DFT results

Crystal	Symmetry	Case	Theory	Surface formation energy [J m⁻²]
monoclinic scandium zirconium nitride Sc5ZrN6(10-1) slab	C2/m	-	DFT-r2SCAN	1.4
Hf2ZrGeO8	I-42m	(105) surface	DFT-r2SCAN	1.6
Zn4TeSe3	R3m	(11-23) surface	r²SCAN+rVV10	0.6
monoclinic Nb4In3CoBi8O28(10-1) slab	P2	spin-restricted	DFT-r2SCAN	0.9